{"compound": "YZn3Ru2", "space_group": "Cmmm, no. 65", "system": "with the lattice vectors of YZn3Co2", "method": "HSE06", "lowest zone-center optical phonon frequency (negative if imaginary) [cm⁻¹]": 36.25}
{"compound": "PdBaAs", "space_group": "P-6m2, no. 187", "method": "GGA-PBEsol", "formation enthalpy [eV per atom]": -0.95}
{"compound": "Zr4CoCu", "space_group": "Cmmm, no. 65", "method": "HISS", "volume [A^3/atom]": 18.8}
{"compound": "MgCd4Hg3S8", "space_group": "P3m1", "method": "r2SCAN+D3(BJ)", "theoretical minimum direct energy gap [eV]": 0.784}
{"compound": "Cu2CdGeSe2S2", "space_group": "P1, no. 1", "method": "SOGGA", "volume [A^3/atom]": 20.8}
{"compound": "AgAl4Si", "space_group": "P4/mmm", "method": "GGA-PBEsol", "C44 [GPa]": 30.63, "isotropic Poisson ratio (VRH)": 0.337, "longitudinal wave velocity of the polycrystalline aggregate [km s⁻¹]": 5.826, "polycrystalline shear wave velocity [km s⁻¹]": 2.888, "Debye temperature from elastic constants [K]": 367.2}
{"compound": "GaAl2As2Sb", "space_group": "Imm2, no. 44", "system": "+2.4% (010) biaxial strain", "method": "GGA-PBEsol", "E_strain [meV/atom]": 11.50, "average in-plane stress (σ_xx + σ_yy)/2 (tensile > 0) [GPa]": 3.069}
{"compound": "C49 zirconium disilicide", "system": "-1% (001) biaxial strain", "method": "PET-OMat-S (machine-learned potential)", "E_strain [meV/atom]": 2.010, "average in-plane stress (σ_xx + σ_yy)/2 (tensile > 0) [GPa]": -1.974}
{"compound": "TaVSi2As2", "space_group": "P4mm, no. 99", "method": "AM05", "volume [A^3/atom]": 14.8}
{"compound": "CaIrAu", "space_group": "Imma, no. 74", "method": "GGA-PBEsol", "longitudinal wave velocity of the polycrystalline aggregate [km s⁻¹]": 4.082, "polycrystalline shear wave velocity [km s⁻¹]": 2.083, "Debye temperature from elastic constants [K]": 261.0}
{"compound": "Cd2Zn2S3Se", "space_group": "Amm2", "method": "GGA-PBEsol", "remark": "doubtful", "total (electronic + ionic) dielectric constant": 10.0}
{"compound": "RbLiCdF6", "space_group": "P312, no. 149", "method": "WC", "remark": "doubtful: a missing or small moment may come from starting with too little spin, or none", "average DOS within approximately ±0.2 eV of the Fermi level [states/eV per atom]": 1.159}